Within HSE, intermetallic CuZnBi [F-43m] is found to have an electronic DOS in a window of about ±0.4 eV centered on the Fermi energy of 0.277 states/eV per atom.
Within HSE, Ge_As in MgNaAsO4 [I-4] (1 in 5) (remark: doubtful: it includes the strain energy of another functional's geometry) is found to have a ΔE_sub of 2.16 eV.
Bi_Ti^{0} in intermetallic Hf3TiBi4 [Pmmn] (32-atom cell, from the pure elements) was studied in optB88-vdW (remark: doubtful: it includes the strain energy of another functional's geometry), where its ΔEf equals 1.58 eV.
Within vdW-DF-cx, Mg3IrGa3Ge2 [P31m] is found to have an electronic DOS in a window of about ±0.4 eV centered on the Fermi energy of 0.333 states/eV per atom.
Co_i^{0} in cobalt zinc tin oxide CoZnSnO4 [Imma] (28-atom cell) was studied in GGA-PBEsol, where its max. displacement of host atoms equals 0.323 Å.
Within HSE, a (010)-oriented surface of intermetallic VMo2 [Cmcm] (13.0 Å film) is found to have an electron work function of 4.57 eV.
Within rev-vdW-DF2, Bi2Te2S [C2/m] is found to have a Voigt–Reuss–Hill shear modulus of 19.73 GPa, a polycrystalline Young's modulus (Hill) of 49.15 GPa and a VRH Poisson's ratio of 0.245.
Within SCAN+rVV10, a (100) film of HgTlCl (about 9 Å thick (on the ordered crystal's own axes), with Br for the outermost Cl) is found to have a conduction band minimum below the vacuum level of 4.01 eV.
Within BEEF-vdW, ZnTiInScN [Pmmm] is found to have an atomic volume of 17.0 A^3/atom.
Within LDA, a (010)-oriented surface of cesium barium tin sulfide Cs2BaSn2S4 [C2/m] (8.3 Å film) is found to have a conduction band minimum below the vacuum level of 2.30 eV.
Within SCAN+rVV10, In_Si (4-fold site) in cobalt silicide Co3Si7 [Im-3m] (1 in 28) (remark: doubtful: it includes the strain energy of another functional's geometry) is found to have a ΔE_sub of 0.93 eV.
intermetallic Nb5Mo [P4/mmm] was studied in HISS, where its electronic DOS in a window of about ±0.4 eV centered on the Fermi energy equals 0.997 states/eV per atom.